DFT results

Tl2InTiCl6 [R-3] by r2SCAN -> a 7.899 Å, unit-cell parameter c 16.33 Å
intermetallic CrFeRh₄Ga₂ [P4/mmm, no. 123], Pd atom occupying a Rh lattice site (Pd_Rh), 1/16 substitution by r2SCAN -> a 4.267 Å, unit-cell parameter c 5.963 Å, average distance from the dopant site to its 8 nearest neighbors 2.624 Å, relative change in mean atomic volume 0.498 %
gray tin (Sn) by r2SCAN -> a 6.566 Å; vs lab value: a = 6.49 Å (293 K, semiconducting tin)
intermetallic CaNi₃Al₂ [P6/mmm, no. 191], Zr atom occupying a Ca lattice site (Zr_Ca), 1/6 substitution by r2SCAN -> a 5.198 Å, unit-cell parameter c 3.762 Å, average distance from the dopant site to its 18 nearest neighbors 3.079 Å, relative change in mean atomic volume -1.431 %
lithium tin sulfide (LiSnS₂) [R3̄m, no. 166] by r2SCAN -> a 3.786 Å, unit-cell parameter c 18.80 Å, ρ_calc 4.051 g/cm³, average distance from each atom to its closest neighbor 2.678 Å, shortest nearest-neighbor distance 2.667 Å
Ni3Cu [Pmm2] by r2SCAN -> a 2.465 Å, b-axis length 4.053 Å, unit-cell parameter c 4.300 Å
Al₆N₅As [R3, no. 146] by r2SCAN -> a 5.637 Å, unit-cell parameter c 15.68 Å
hafnium titanium nickel germanide (Hf₂TiNi₄Ge₄) [Immm, no. 71] by r2SCAN -> a 3.877 Å, b-axis length 6.414 Å, unit-cell parameter c 12.74 Å
intermetallic Mo₂Rh₃Co₃ [P6̄m2, no. 187], Au atom occupying a Co lattice site (Au_Co), 1/9 substitution by r2SCAN -> a 5.346 Å, unit-cell parameter c 4.293 Å, average distance from the dopant site to its 12 nearest neighbors 2.717 Å, relative change in mean atomic volume 2.295 %
scandium bismuth ruthenium oxide (ScBiRu₂O₆) [R3, no. 146], Hf atom occupying a Sc lattice site (Hf_Sc), 1/4 substitution by r2SCAN -> a 5.472 Å, unit-cell parameter c 13.78 Å, average distance from the dopant site to its 6 nearest neighbors 2.114 Å, relative change in mean atomic volume 0.811 %
intermetallic Gd₃Au₃Bi₄ [I4̄3d, no. 220], Sb atom occupying a Bi lattice site (Sb_Bi), 1/16 substitution by PBEsol -> a 10.05 Å, average distance from the dopant site to its 3 nearest neighbors 2.768 Å, relative change in mean atomic volume -0.392 %
ordered Ta₀.₅Nb₀.₅P [C2, no. 5], Hf atom occupying a Ta lattice site (Hf_Ta) (site 2 of 2), 1/9 substitution by r2SCAN -> a 4.719 Å, b-axis length 11.47 Å, unit-cell parameter c 7.462 Å, average distance from the dopant site to its 6 nearest neighbors 2.576 Å, relative change in mean atomic volume 0.581 %
intermetallic Ba₂Zn₃In₄Ga [C222, no. 21] by PBEsol -> a 6.545 Å, b-axis length 6.576 Å, unit-cell parameter c 11.46 Å
nickel arsenide (Ni₂As) [Fm3̄m, no. 225] by r2SCAN -> a 5.420 Å
titanium platinum sulfide (TiPtS₄) [P3̄m1, no. 164], N atom occupying a S lattice site (N_S) (next to 3 Ti), 1/16 substitution by r2SCAN+D3(BJ) -> a 3.474 Å, unit-cell parameter c 10.50 Å, average distance from the dopant site to its 3 nearest neighbors 1.943 Å, relative change in mean atomic volume -4.390 %
palladium cobalt germanide (PdCoGe) [P6̄2m, no. 189] by r2SCAN (remark: not the ground state) -> a 6.882 Å, unit-cell parameter c 3.034 Å
indium gallium aluminum antimonide (In₃Ga₂Al₂Sb₇) [Cm, no. 8] by r2SCAN -> a 7.749 Å, b-axis length 4.474 Å, unit-cell parameter c 25.72 Å
titanium niobium germanide (Ti₃Nb₃Ge₄) [C2, no. 5], Al atom occupying a Ge lattice site (Al_Ge) (site 1 of 3), 1/12 substitution by r2SCAN -> a 9.657 Å, b-axis length 9.687 Å, unit-cell parameter c 3.491 Å, average distance from the dopant site to its 9 nearest neighbors 2.674 Å, relative change in mean atomic volume 0.164 %
AgCuAsO₄ [I4̄, no. 82] by r2SCAN -> a 5.667 Å, unit-cell parameter c 5.892 Å
In₂Al₅P₃As₄ [R3m, no. 160] by r2SCAN -> a 4.040 Å, unit-cell parameter c 69.32 Å
yttrium tungsten nitride (YWN₃) [P2₁/m, no. 11], Hf atom occupying an Y lattice site (Hf_Y), 1/8 substitution by r2SCAN -> a 5.658 Å, b-axis length 3.597 Å, unit-cell parameter c 7.855 Å, average distance from the dopant site to its 6 nearest neighbors 2.224 Å, relative change in mean atomic volume -2.255 %
intermetallic RhPd₁₂Ag₃ [P4/mmm, no. 123] by r2SCAN -> a 3.933 Å, unit-cell parameter c 15.80 Å
HfTi3Al2C2 [P3m1], Zr substituting for Ti (site 3 of 3), 1 in 12 by r2SCAN -> a 3.131 Å, unit-cell parameter c 13.94 Å, average distance from the dopant site to its 3 nearest neighbors 2.246 Å, relative change in mean atomic volume 1.541 %
Au4Ag [I4/mmm], Mg substituting for Ag, 1 in 5 by r2SCAN (remark: doubtful: the k-mesh, or the interpolation on it, may be too coarse) -> a 2.910 Å, unit-cell parameter c 20.61 Å